Computed values

compound, system, functional, remark, result
antiparallel ZrSe2 homobilayer with an interlayer registry midway between AbC AcB and AbC BaC, "under +4% biaxial strain, stacking listed bottom to top, anions in uppercase", rev-vdW-DF2, not checked against measurements; sensitive to the choice of valence shells, relative stacking energy (AbC AcB set to zero) 14.26 meV per unit cell; interlayer separation measured between the facing planes of atoms 3.164 Å
antiparallel SnSe2 homobilayer with an interlayer registry midway between AbC AcB and AbC BaC, "under -2% biaxial strain, stacking listed bottom to top, anions in uppercase", DFT-LDA, not checked against measurements, relative stacking energy (AbC AcB set to zero) 26.00 meV per unit cell; interlayer separation measured between the facing planes of atoms 2.968 Å
antiparallel bilayer of PtSe2 with its upper layer shifted 1/6 of the cell's long diagonal from AbC CbA stacking, "at -4% biaxial strain, sites lettered from the bottom, anions in capitals, AbC AcB is at 1/3", r²SCAN+rVV10, not checked against measurements, relative stacking energy (AbC AcB set to zero) 51.97 meV per unit cell; interlayer separation measured between the facing planes of atoms 3.577 Å; electrostatic potential step Δφ across the slab (vacuum above minus below) 9.2 mV